First-principles data

Crystal & Case & Functional & Remark & Result \\
\hline
cleavage of the Si–O bond by aqueous OH⁻ in the Si(OH)F$_{2}$-OSiH$_{3}$ cluster model of SiO$_{2}$ & 3 further explicit waters, etchant at 1 mol/L, associative path & LC-ωPBE-D3(BJ)/SMD//B3LYP-D4 & this method missed its lab check; the change with temperature is unreliable & log10 of the Eyring rate per bond in s⁻¹ (80 °C, 1 mol/L of etchant) 3.4 \\
Si–N bond-breaking reaction between NH$_{2}$O⁻ and a cluster mimicking silicon nitride (Si(OH)$_{3}$-NHSiH$_{3}$) under aqueous conditions & 3 further explicit waters, etchant at 1 mol/L, associative path & LC-ωPBE-D3(BJ)/SMD//B3LYP-D4 & this method missed its lab check; the change with temperature is unreliable; ωB97M-V's Si-N barriers are far below those from measured etch rates & log10 of the Eyring rate per bond in s⁻¹ (80 °C, 1 mol/L of etchant) 4.8 \\
aqueous cleavage of the Ge-Ge bond of GeH3-GeH3 (a cluster model of germanium) by OH⁻ & 3 further explicit waters, etchant at 1 mol/L, direct path with no adduct & DLPNO-CCSD(T)/CBS//B3LYP-D4 plus ωB97M-V/SMD solvation & this method missed its lab check; the change with temperature is unreliable; ωB97M-V's barriers for Ge and SiGe are far above those from measured etch rates & log10 of the Eyring rate per bond in s⁻¹ (80 °C, 1 mol/L of etchant) -4.0 \\
aqueous cleavage of the Zn-O bond of Zn(OH)(H2O)2-OIn(OH)2(H2O) (a cluster model of an oxide of In, Ga, Zn or Sn, such as IGZO or ITO) by water & 3 further explicit waters, in pure water, hydrolysis & LC-ωPBE-D3(BJ)/SMD//B3LYP-D4 & this method missed its lab check; the change with temperature is unreliable; the metal has fewer neighbors than in many solids, so may react far more easily than its film; the metal may hold too few waters; ωB97M-V's barriers on metals are below measured ones; forms with a further bridge, which can be much lower, were left out & log10 of the Eyring rate per bond in s⁻¹ (80 °C, in pure water) 6.4; log10 of the Eyring rate per bond in s⁻¹ (160 °C, in pure water) 5.9 \\
hydrolytic Hf–N bond cleavage with H$_{3}$O⁺ in acidic aqueous solution (oxidised hafnium nitride surface modelled as a Hf(OH)$_{3}$-NHHf(OH)$_{3}$ cluster) & 3 further explicit waters, etchant at 1 mol/L, hydrolysis & ωB97M-V/C-PCM//B3LYP-D4 & this method missed its lab check; the change with temperature is unreliable; rough, as its top isn't a saddle; the metal has fewer neighbors than in many solids, so may react far more easily than its film; the metal may hold too few waters; ωB97M-V's barriers on metals are below measured ones; forms with a further bridge, which can be much lower, were left out & log10 of the Eyring rate per bond in s⁻¹ (80 °C, 1 mol/L of etchant) 3.4; log10 of the Eyring rate per bond in s⁻¹ (160 °C, 1 mol/L of etchant) 5.2 \\
the aqueous cleavage of the Si-N bond of Si(NH2)2-NH in the ring Si(NH2)2NH(SiH2NH) (a cluster model of silicon nitride) by acid hydrolysis with H3O⁺ & 3 further explicit waters, etchant at 1 mol/L, associative path & LC-ωPBE-D3(BJ)/SMD//B3LYP-D4 & this method missed its lab check; the change with temperature is unreliable; probably overstates the barrier, as another protonated group would leave first; ωB97M-V's Si-N barriers are far below those from measured etch rates & log10 of the Eyring rate per bond in s⁻¹ (80 °C, 1 mol/L of etchant) 10.2; log10 of the Eyring rate per bond in s⁻¹ (160 °C, 1 mol/L of etchant) 9.3 \\
Ge-H cleavage reaction between the OH⁻ anion and SiGe in aqueous media (cluster model: GeH(SiH$_{3}$)$_{2}$-H) & 3 further explicit waters, etchant at 1 mol/L, direct path with no adduct & LC-ωPBE-D3(BJ)/SMD//B3LYP-D4 & this method missed its lab check; the change with temperature is unreliable; ωB97M-V's barriers for Ge and SiGe are far above those from measured etch rates & log10 of the Eyring rate per bond in s⁻¹ (80 °C, 1 mol/L of etchant) -7.7 \\
oxidation of SiH$_{2}$(GeH$_{3}$)-GeH$_{3}$ (cluster representation of SiGe) at its Si–Ge bond by the aqueous H$_{2}$O$_{2}$/H$_{3}$O⁺ system & 3 further explicit waters, etchant at 1 mol/L, its parts already together, one-step oxidation & ωB97M-V/C-PCM//B3LYP-D4 & this method missed its lab check; the change with temperature is unreliable; ωB97M-V's barriers for Ge and SiGe are far above those from measured etch rates & log10 of the Eyring rate per bond in s⁻¹ (80 °C, 1 mol/L of preassociated etchant) -8.9 \\
SiH(SiH$_{3}$)$_{2}$-SiH$_{3}$ + HF$_{2}$⁻ + NH$_{4}$⁺ (aqueous Si–Si cleavage, Si cluster model) & 3 further explicit waters, etchant at 1 mol/L, its parts already together, associative path & PBE0-D3(BJ)/SMD//B3LYP-D4 & this method missed its lab check; the change with temperature is unreliable & log10 of the Eyring rate per bond in s⁻¹ (80 °C, 1 mol/L of preassociated etchant) -7.5 \\
HF attack on the germanium model cluster GeH(GeH$_{3}$)(OH)-GeH$_{3}$ with Ge–Ge bond rupture in aqueous solution & 3 further explicit waters, etchant at 1 mol/L, direct path with no adduct & ωB97M-V/C-PCM//B3LYP-D4 & this method missed its lab check; the change with temperature is unreliable; ωB97M-V's barriers for Ge and SiGe are far above those from measured etch rates & log10 of the Eyring rate per bond in s⁻¹ (80 °C, 1 mol/L of etchant) -10.0 \\
the aqueous cleavage of the Zr-O bond of Zr(OH)3-OSi(OH)3 (a cluster model of a silicate of Zr) by F⁻ & 3 further explicit waters, etchant at 1 mol/L, a path on which the metal first binds the new group & PBE0-D3(BJ)/SMD//B3LYP-D4 & this method missed its lab check; the change with temperature is unreliable; the metal has fewer neighbors than in many solids, so may react far more easily than its film; the metal may hold too few waters; ωB97M-V's barriers on metals are below measured ones; forms with a further bridge, which can be much lower, were left out & log10 of the Eyring rate per bond in s⁻¹ (80 °C, 1 mol/L of etchant) 6.5 \\
silicon nitride wet-etch step in which aqueous H$_{3}$O⁺ breaks the Si-N bond of the model cluster SiF$_{3}$-NH$_{2}$ by acid hydrolysis & 3 further explicit waters, etchant at 1 mol/L, associative path & LC-ωPBE-D3(BJ)/SMD//B3LYP-D4 & this method missed its lab check; the change with temperature is unreliable; probably too high, as the hydronium must stay beside the bond; ωB97M-V's Si-N barriers are far below those from measured etch rates & log10 of the Eyring rate per bond in s⁻¹ (80 °C, 1 mol/L of etchant) 2.7; log10 of the Eyring rate per bond in s⁻¹ (160 °C, 1 mol/L of etchant) 2.7 \\
aqueous Si-O scission with F⁻ as the etching species (Si(OH)$_{3}$-OSi(OH)F$_{2}$ cluster for SiO$_{2}$) & 3 further explicit waters, etchant at 1 mol/L, associative path & r2SCAN-D4/SMD//B3LYP-D4 & this method missed its lab check; the change with temperature is unreliable & log10 of the Eyring rate per bond in s⁻¹ (80 °C, 1 mol/L of etchant) 6.6 \\
aqueous cleavage of the Ti-N bond of Ti(OOH)(OH)2-NHTi(OH)3 (a cluster model of titanium nitride in peroxide) by H2O2 (keeping its O-O bond) & 3 further explicit waters, etchant at 1 mol/L, a path on which the metal first binds the new group & ωB97M-V/C-PCM//B3LYP-D4 & this method missed its lab check; the change with temperature is unreliable; the metal has fewer neighbors than in many solids, so may react far more easily than its film; the metal may hold too few waters; ωB97M-V's barriers on metals are below measured ones; forms with a further bridge, which can be much lower, were left out & log10 of the Eyring rate per bond in s⁻¹ (80 °C, 1 mol/L of etchant) 2.8 \\
the aqueous cleavage of the Ge-Si bond of GeH(SiH3)F-SiH3 (a cluster model of SiGe) by HF2⁻ & 3 further explicit waters, etchant at 1 mol/L, associative path & ωB97M-V/C-PCM//B3LYP-D4 & this method missed its lab check; the change with temperature is unreliable; rough, as its top isn't a saddle; ωB97M-V's barriers for Ge and SiGe are far above those from measured etch rates & log10 of the Eyring rate per bond in s⁻¹ (80 °C, 1 mol/L of etchant) -9.8 \\
cleavage of the Si–Ge bond by NH$_{3}$ in water for the SiH$_{2}$(GeH$_{3}$)-GeH$_{3}$ cluster model of SiGe & 3 further explicit waters, etchant at 1 mol/L, direct path with no adduct & r2SCAN-D4/SMD//B3LYP-D4 & this method missed its lab check; the change with temperature is unreliable; ωB97M-V's barriers for Ge and SiGe are far above those from measured etch rates & log10 of the Eyring rate per bond in s⁻¹ (80 °C, 1 mol/L of etchant) -6.7 \\
the aqueous cleavage of the Si-H bond of Si(GeH3)2(OH)-H (a cluster model of SiGe) by HF & 3 further explicit waters, etchant at 1 mol/L, associative path & r2SCAN-D4/SMD//B3LYP-D4 & this method missed its lab check; the change with temperature is unreliable & log10 of the Eyring rate per bond in s⁻¹ (80 °C, 1 mol/L of etchant) 3.8 \\
water attack facilitated by HF(aq) on the SiN_x model cluster Si(NH$_{2}$)$_{3}$-NH$_{2}$ with rupture of the Si–N bond & 3 further explicit waters, etchant at 1 mol/L, associative path & r2SCAN-D4/SMD//B3LYP-D4 & this method missed its lab check; the change with temperature is unreliable; ωB97M-V's Si-N barriers are far below those from measured etch rates & log10 of the Eyring rate per bond in s⁻¹ (80 °C, 1 mol/L of etchant) 3.5 \\
aqueous cleavage of the Si-H bond of Si(OSiH3)(SiH3)2-H (a cluster model of silicon's native oxide) by F⁻ & 3 further explicit waters, etchant at 1 mol/L, associative path & r2SCAN-D4/SMD//B3LYP-D4 & this method missed its lab check; the change with temperature is unreliable & log10 of the Eyring rate per bond in s⁻¹ (80 °C, 1 mol/L of etchant) 0.9 \\
rupture of the Ge–H bond of the Ge model cluster GeH(GeH$_{3}$)$_{2}$–H by HF(aq) & 3 further explicit waters, etchant at 1 mol/L, direct path with no adduct & PBE0-D3(BJ)/SMD//B3LYP-D4 & this method missed its lab check; the change with temperature is unreliable; ωB97M-V's barriers for Ge and SiGe are far above those from measured etch rates & log10 of the Eyring rate per bond in s⁻¹ (80 °C, 1 mol/L of etchant) -9.4 \\
cleavage of the Ge–Si bond by aqueous OH⁻ in the Ge(SiH$_{3}$)F$_{2}$-SiH$_{3}$ cluster model of SiGe & 3 further explicit waters, etchant at 1 mol/L, associative path & r2SCAN-D4/SMD//B3LYP-D4 & this method missed its lab check; the change with temperature is unreliable; ωB97M-V's barriers for Ge and SiGe are far above those from measured etch rates & log10 of the Eyring rate per bond in s⁻¹ (80 °C, 1 mol/L of etchant) -3.2 \\
cleavage of the Ge–F bond in Ge(OH)$_{3}$-F by aqueous H$_{3}$PO$_{4}$ & 3 further explicit waters, etchant at 1 mol/L, associative path & LC-ωPBE-D3(BJ)/SMD//B3LYP-D4 & this method missed its lab check; the change with temperature is unreliable & log10 of the Eyring rate per bond in s⁻¹ (80 °C, 1 mol/L of etchant) 5.3; log10 of the Eyring rate per bond in s⁻¹ (160 °C, 1 mol/L of etchant) 4.6 \\
aqueous cleavage of the Si-O bond of Si(OH)3-OH by acetic acid & 3 further explicit waters, etchant at 1 mol/L, associative path & PBE0-D3(BJ)/SMD//B3LYP-D4 & this method missed its lab check; the change with temperature is unreliable & log10 of the Eyring rate per bond in s⁻¹ (80 °C, 1 mol/L of etchant) 1.6 \\
Si–C bond cleavage in the SiC or SiCO cluster model SiF$_{3}$-CH(SiH$_{3}$)$_{2}$ by OH⁻ in aqueous solution & 3 further explicit waters, etchant at 1 mol/L, associative path & PBE0-D3(BJ)/SMD//B3LYP-D4 & this method missed its lab check; the change with temperature is unreliable & log10 of the Eyring rate per bond in s⁻¹ (80 °C, 1 mol/L of etchant) -5.1 \\